Computed values

Formula  System  Functional  Remark  Result
bcc Nb(110) / bcc W(110) junction  stacking listed from the bottom, up to 2.1% strain, close-packed rows aligned  r²SCAN + Landauer transport  this method missed its lab check; an idealized interface  Sharvin-corrected specific resistance 1.33 fΩ m²; average probability that an electron coming from the lower Nb is reflected 75.5 %; mean electron reflectivity seen from the upper W 43.7 %; Landauer conductance per unit cross-sectional area 0.4466 ×10¹⁵ S/m²
O-decorated bcc W(110)/fcc Cu(111) interface (7 O atoms per nm²)  stack order bottom → top, 14:18 coincidence-lattice match, strained by at most 1.3%, twist angle 6° between consecutive crystals' close-packed rows  r²SCAN + Landauer transport  this method missed its lab check on sharp joins of pure metals; an idealized interface  Sharvin-corrected specific resistance 1.81 fΩ m²; average probability that an electron coming from the lower W is reflected 56.9 %; mean electron reflectivity seen from the upper Cu 68.9 %; Landauer conductance per unit cross-sectional area 0.3470 ×10¹⁵ S/m²
fcc Ir(111) / D513 Ni2Al3(11-20) junction  stack order bottom → top, 11:2 coincidence-lattice match, strained by at most 2.6%, twist angle 2° between consecutive crystals' close-packed rows  PBEsol + spin-orbit coupling + Landauer transport  the same calculation in r2SCAN missed its lab check on sharp joins of pure metals; an idealized interface  Sharvin-corrected specific resistance 1.44 fΩ m²; average probability that an electron coming from the lower Ir is reflected 79.0 %; average electron reflection probability on incidence from the upper Ni$_{2}$Al$_{3}$ 33.0 %; Landauer conductance per unit cross-sectional area 0.3892 ×10¹⁵ S/m²
the Σ17 (530)[001] symmetric tilt grain boundary in rock-salt TiN  -  r²SCAN + Landauer transport  this method missed its lab check on pure metals' clean boundaries; may not be converged  Sharvin-corrected specific resistance 0.881 fΩ m²; mean electron reflectance 52.1 %; Landauer conductance per unit cross-sectional area 0.5920 ×10¹⁵ S/m²
L12 Al3Sc(111) / Si-terminated fluorite CoSi2(111) junction  stack order bottom → top, 3:7 coincidence-lattice match, strained by at most 0.3%, twist angle 11° between consecutive crystals' close-packed rows  r²SCAN + Landauer transport  this method missed its lab check on sharp joins of pure metals; an idealized interface  Sharvin-corrected specific resistance 1.99 fΩ m²; average electron backscattering probability at the interface for incidence from the lower Al$_{3}$Sc 47.7 %; average electron reflection probability on incidence from the upper CoSi$_{2}$ 65.3 %; Landauer conductance per unit cross-sectional area 0.2835 ×10¹⁵ S/m²
Σ43 (761)[-111] symmetric tilt grain boundary in fcc Ir  -  LAK + Landauer transport  the same calculation in r2SCAN missed its lab check  Sharvin-corrected specific resistance 0.444 fΩ m²; mean electron reflectance 46.8 %; Landauer conductance per unit cross-sectional area 1.054 ×10¹⁵ S/m²
fcc Rh(111) / D022 Al3Nb(112) junction  stack order bottom → top, 13:3 coincidence-lattice match, strained by at most 2.4%, twist angle 21° between consecutive crystals' close-packed rows  PBEsol + Landauer transport  the same calculation in r2SCAN missed its lab check on sharp joins of pure metals; an idealized interface; sensitive to the cell, as the crystal has few channels  Sharvin-corrected specific resistance 8.31 fΩ m²; average probability that an electron coming from the lower Rh is reflected 96.6 %; average electron reflection probability on incidence from the upper Al$_{3}$Nb 27.7 %; Landauer conductance per unit cross-sectional area 0.07477 ×10¹⁵ S/m²
fcc Ir(111) / ~5 Å melt-quenched TaN / fcc Ir(111) junction  minimum-energy sample among 3 small ones, layers listed bottom up, close-packed directions aligned, leads in twin orientation  LAK + Landauer transport  the same calculation in r2SCAN missed its lab check on sharp joins of pure metals; a learned potential made the glass  Sharvin-corrected specific resistance 7.11 fΩ m²; mean electron reflectance 93.0 %; Landauer conductance per unit cross-sectional area 0.1308 ×10¹⁵ S/m²
bcc W(110) / D023 Al3Zr(114) junction  stack order bottom → top, 16:2 coincidence-lattice match, strained by at most 1.6%, twist angle 15° between consecutive crystals' close-packed rows  LAK + Landauer transport  the same calculation in r2SCAN missed its lab check on sharp joins of pure metals; an idealized interface  Sharvin-corrected specific resistance 3.02 fΩ m²; average probability that an electron coming from the lower W is reflected 71.2 %; average electron reflection probability on incidence from the upper Al$_{3}$Zr 48.2 %; Landauer conductance per unit cross-sectional area 0.1974 ×10¹⁵ S/m²
fcc Cu(111) / ~5 Å melt-quenched TiN / fcc Cu(111) junction  minimum energy among 3 small samples, stack listed from the bottom, parallel close-packed rows, electrodes aligned with each other  LAK + Landauer transport  the same calculation in r2SCAN missed its lab check on sharp joins of pure metals; a learned potential made the glass; the film has reacted with the leads  Sharvin-corrected specific resistance 2.48 fΩ m²; mean electron reflectance 73.5 %; Landauer conductance per unit cross-sectional area 0.2961 ×10¹⁵ S/m²
asymmetric 83° GB with boundary planes (1 0 -1) and (-3 3 -2) in MoSi$_{2}$ with the C11b structure  -  PBEsol + Landauer transport  the same calculation in r2SCAN missed its lab check on pure metals' clean boundaries; sensitive to the cell, as the crystal has few channels  Sharvin-corrected specific resistance 31.7 fΩ m²; average electron reflection coefficient, incident from the (1 0 -1) grain 81.7 %; average electron reflection coefficient, incident from the (-3 3 -2) grain 80.3 %; Landauer conductance per unit cross-sectional area 0.02555 ×10¹⁵ S/m²
Σ57 (445)[1-10] symmetric tilt grain boundary in CsCl-type RuAl  -  LAK + Landauer transport  the same calculation in r2SCAN missed its lab check on pure metals' clean boundaries  Sharvin-corrected specific resistance 1.48 fΩ m²; mean electron reflectance 67.3 %; Landauer conductance per unit cross-sectional area 0.4543 ×10¹⁵ S/m²
Σ77 (8-23)[11-2] symmetric tilt grain boundary in bcc W  -  LAK + Landauer transport  the same calculation in r2SCAN missed its lab check  Sharvin-corrected specific resistance 1.75 fΩ m²; mean electron reflectance 56.9 %; Landauer conductance per unit cross-sectional area 0.3248 ×10¹⁵ S/m²
Σ11 (332)[1-10] symmetric tilt grain boundary in rock-salt TaC  -  PBEsol + Landauer transport  the same calculation in r2SCAN missed its lab check on pure metals' clean boundaries; a lower structure may exist  Sharvin-corrected specific resistance 1.87 fΩ m²; mean electron reflectance 67.9 %; Landauer conductance per unit cross-sectional area 0.3629 ×10¹⁵ S/m²
fcc Cu(111) / 4 atomic planes of CsCl-type RuAl(110) / fcc Cu(111) junction  bottom to top, 18:8:18 surface-cell matching, strain up to 1.6%, close-packed rows parallel, leads aligned  PBEsol + Landauer transport  the same calculation in r2SCAN missed its lab check on sharp joins of pure metals; an idealized interface; its magnetic state is unsure  Sharvin-corrected specific resistance 1.72 fΩ m²; mean electron reflectance 65.8 %; Landauer conductance per unit cross-sectional area 0.3813 ×10¹⁵ S/m²
hcp Hf (31-44) twin boundary  -  PBEsol + spin-orbit coupling + Landauer transport  the same calculation in r2SCAN missed its lab check  Sharvin-corrected specific resistance 2.29 fΩ m²; mean electron reflectance 54.8 %; Landauer conductance per unit cross-sectional area 0.2387 ×10¹⁵ S/m²
the Σ5 (001) twist grain boundary in fcc Rh  -  PBEsol + Landauer transport  the same calculation in r2SCAN missed its lab check  Sharvin-corrected specific resistance 0.420 fΩ m²; mean electron reflectance 49.8 %; Landauer conductance per unit cross-sectional area 1.185 ×10¹⁵ S/m²
Ti-terminated rock-salt TiN(111) / L12 Al3Sc(111) junction  layers bottom-up, 4:1 surface cells, max. strain 1.8%, close-packed directions parallel  LAK + Landauer transport  the same calculation in r2SCAN missed its lab check on sharp joins of pure metals; an idealized interface  Sharvin-corrected specific resistance 3.02 fΩ m²; average electron backscattering probability at the interface for incidence from the lower TiN 82.5 %; average electron reflection probability on incidence from the upper Al$_{3}$Sc 57.5 %; Landauer conductance per unit cross-sectional area 0.2316 ×10¹⁵ S/m²
(31-42) twin boundary in WC-type WC  -  r²SCAN + Landauer transport  this method missed its lab check on pure metals' clean boundaries  Sharvin-corrected specific resistance 6.68 fΩ m²; mean electron reflectance 64.6 %; Landauer conductance per unit cross-sectional area 0.09672 ×10¹⁵ S/m²
the fcc Ir(111) / 4 atomic planes of rock-salt ZrN(001) / fcc Ir(111) junction  listed from the bottom up, matched at 5:3:5 surface cells, strained by up to 1.8%, each crystal's close-packed rows turned from the last one's by 14° then 14°, the two leads aligned  PBEsol + Landauer transport  the same calculation in r2SCAN missed its lab check on sharp joins of pure metals; an idealized interface  Sharvin-corrected specific resistance 17.9 fΩ m²; mean electron reflectance 97.2 %; Landauer conductance per unit cross-sectional area 0.05419 ×10¹⁵ S/m²
bcc W(110)/melt-quenched Ti$_{2}$ON/bcc W(110) junction with a Ti$_{2}$ON thickness of about 10 Å  most stable of 3 small samples, stacking sequence given bottom to top, close-packed rows aligned  PBEsol + Landauer transport  the same calculation in r2SCAN missed its lab check on sharp joins of pure metals; a learned potential made the glass; the film has reacted with the leads; its magnetic state is unsure  Sharvin-corrected specific resistance 5.09 fΩ m²; mean electron reflectance 81.9 %; Landauer conductance per unit cross-sectional area 0.1610 ×10¹⁵ S/m²
Σ27 (115)[1-10] symmetric tilt grain boundary in L12 Al3Sc  -  r²SCAN + Landauer transport  this method missed its lab check on pure metals' clean boundaries  Sharvin-corrected specific resistance 1.22 fΩ m²; mean electron reflectance 41.3 %; Landauer conductance per unit cross-sectional area 0.3390 ×10¹⁵ S/m²
CSL Σ=3 asymmetric tilt boundary in fcc Al, with (771) of one grain facing (113) of the other and a common [1-10] tilt axis  -  PBEsol + Landauer transport  the same calculation in r2SCAN missed its lab check  Sharvin-corrected specific resistance 0.219 fΩ m²; average electron reflection coefficient, incident from the (771) grain 22.7 %; average electron reflection coefficient, incident from the (113) grain 26.2 %; Landauer conductance per unit cross-sectional area 1.120 ×10¹⁵ S/m²
face-centred cubic Rh(111) contact with a 4-atomic-layer rocksalt-structure ZrN(001) interlayer  layers named in order from the bottom, domain matching 5:3:5 in surface cells, strain within 1.6%, close-packed rows offset in azimuth by 14° then 14° relative to the preceding layer, two leads crystallographically aligned  LAK + Landauer transport  the same calculation in r2SCAN missed its lab check on sharp joins of pure metals; an idealized interface  Sharvin-corrected specific resistance 21.8 fΩ m²; mean electron reflectance 98.0 %; Landauer conductance per unit cross-sectional area 0.04487 ×10¹⁵ S/m²